Calculated properties

orthorhombic NbW₃Mo₂ (Amm2, No. 38), +2.25% uniaxial deformation along [010] / WC (remark: doubtful: the k-mesh, or the interpolation on it, may be too coarse) / electronic DOS in a window of about ±0.2 eV centered on the Fermi energy 0.452 states/eV per atom
cubic Sc₂AgAl (F4̄3m, No. 216) / SCAN / electronic DOS in a window of about ±0.2 eV centered on the Fermi energy 1.358 states/eV per atom / mean Fermi speed 1.630 10⁵ m/s
TaWNbP3 (P3m1) / PBE / electronic DOS in a window of about ±0.2 eV centered on the Fermi energy 0.353 states/eV per atom
cubic VAg₃ (Pm3̄m, No. 221), -1% uniaxial deformation along [111] / LDA / electronic DOS in a window of about ±0.2 eV centered on the Fermi energy 0.772 states/eV per atom / mean Fermi speed 3.236 10⁵ m/s / spin polarisation in the vicinity of the Fermi level 32.03 % / largest atomic spin magnetic moment 2.620 μB
tetragonal FePt₂Ni (P4/mmm, No. 123), (110) plane strained biaxially by +3% / r2SCAN / electronic DOS in a window of about ±0.2 eV centered on the Fermi energy 0.584 states/eV per atom / mean Fermi speed 4.276 10⁵ m/s / spin polarisation in the vicinity of the Fermi level -47.45 % / largest atomic spin magnetic moment 3.489 μB
tetragonal MnFe (P4/mmm, No. 123), +2.4% uniaxial deformation along [001] / PBE (remark: doubtful) / electronic DOS in a window of about ±0.2 eV centered on the Fermi energy 1.568 states/eV per atom / mean Fermi speed 3.107 10⁵ m/s / ΔE vs. the undeformed cell 5.103 meV per atom / uniaxial stress σ (positive in tension) 6.481 GPa
C15 Be₂Cu, at 9 gigapascals / LAK / electronic DOS in a window of about ±0.2 eV centered on the Fermi energy 0.143 states/eV per atom
Zn3PSb (Pmm2) / r2SCAN / electronic DOS in a window of about ±0.2 eV centered on the Fermi energy 0.147 states/eV per atom
trigonal HgGeBi₂ (P3m1, No. 156) / PW91 / electronic DOS in a window of about ±0.2 eV centered on the Fermi energy 0.487 states/eV per atom / mean Fermi speed 4.292 10⁵ m/s
Ga-II (I4̄3d, No. 220), -1.5% uniaxial deformation along [110] / PBE / electronic DOS in a window of about ±0.2 eV centered on the Fermi energy 0.422 states/eV per atom / uniaxial stress σ (positive in tension) -0.108 GPa
hexagonal InSe (P6₃/mmc, No. 194) / r2SCAN / electronic DOS in a window of about ±0.2 eV centered on the Fermi energy 0.332 states/eV per atom
cubic InMnF₄ (P4̄3m, No. 215) / LDA (remark: not the ground state) / electronic DOS in a window of about ±0.2 eV centered on the Fermi energy 0.212 states/eV per atom / spin polarisation in the vicinity of the Fermi level -45.76 % / largest atomic spin magnetic moment 4.481 μB
tetragonal Zn₄ZrSb₂As₂ (P4/mmm, No. 123) / r2SCAN / electronic DOS in a window of about ±0.2 eV centered on the Fermi energy 0.279 states/eV per atom
cubic Sb (Fm3̄m, No. 225) / SCAN / electronic DOS in a window of about ±0.2 eV centered on the Fermi energy 0.675 states/eV per atom / mean Fermi speed 14.26 10⁵ m/s
orthorhombic MgY₂NiAg (Cmmm, No. 65) / PW91 (remark: doubtful) / electronic DOS in a window of about ±0.2 eV centered on the Fermi energy 0.689 states/eV per atom
orthorhombic Cu₂GeSe₃, (001) plane strained biaxially by +1%, remaining dimensions unchanged / PBEsol / electronic DOS in a window of about ±0.2 eV centered on the Fermi energy 0.164 states/eV per atom / ΔE vs. the undeformed cell 1.288 meV per atom
tetragonal SiTa (I4̄m2, No. 119) / LDA / electronic DOS in a window of about ±0.2 eV centered on the Fermi energy 0.520 states/eV per atom / mean Fermi speed 6.117 10⁵ m/s
tetragonal MoW₂N₃ (I4/mmm, No. 139) / r2SCAN+SOC / electronic DOS in a window of about ±0.2 eV centered on the Fermi energy 0.306 states/eV per atom
ScAlAs2 (P4/mmm) / WC (remark: doubtful) / electronic DOS in a window of about ±0.2 eV centered on the Fermi energy 0.224 states/eV per atom
rhombohedral HfVSi₂ (R3̄m, No. 166) / TPSS / electronic DOS in a window of about ±0.2 eV centered on the Fermi energy 0.830 states/eV per atom / mean Fermi speed 2.718 10⁵ m/s
tetragonal Ba₂FeNbO₆ (P4/mmm, No. 123), at 7.5 gigapascals / r2SCAN+rVV10 / electronic DOS in a window of about ±0.2 eV centered on the Fermi energy 0.134 states/eV per atom / spin polarisation in the vicinity of the Fermi level -46.38 % / largest atomic spin magnetic moment 3.787 μB
cubic WRu₂Al (Fm3̄m, No. 225) / PBEsol / electronic DOS in a window of about ±0.2 eV centered on the Fermi energy 0.975 states/eV per atom / mean Fermi speed 2.566 10⁵ m/s / VRH shear modulus G 57.70 GPa / VRH Young's modulus 162.0 GPa / single-crystal elastic constant C11 300.3 GPa / single-crystal elastic constant C12 269.4 GPa
Fe6CoNi (P4/mmm), on the lattice of Fe6PtNi / PBEsol / electronic DOS in a window of about ±0.2 eV centered on the Fermi energy 0.854 states/eV per atom / spin polarisation in the vicinity of the Fermi level -51.90 % / largest atomic spin magnetic moment 2.644 μB
tetragonal PdPb₂ (I4/mcm, No. 140), (001) plane strained biaxially by +1%, remaining dimensions unchanged / PBE / electronic DOS in a window of about ±0.2 eV centered on the Fermi energy 0.523 states/eV per atom / ΔE vs. the undeformed cell 2.322 meV per atom / mean in-plane stress σ_∥ (positive = tensile) 1.440 GPa